DFT results

* Mo2Pt2SSe4Te3 (Pm, no. 6): MACE-MPA-0 (machine-learned potential) (remark: doubtful: it includes the strain energy of another functional's geometry) ΔE_f -0.3 eV atom⁻¹
* CGeSi2 (R3m, no. 160): DFT-LDA volume per atom 14 A^3/atom